* RhTe in P63/mmc: DFT (r2SCAN) resistivity at 300 K (a) 27 μΩ cm, resistivity at 300 K (c) 21 μΩ cm